Computed values

When a sheet of InBr3 is calculated with PBEsol, the electron affinity is 4.23 eV. We ran PBEsol on K2Te (Fm-3m) and found that its electron effective mass is 0.29 m0.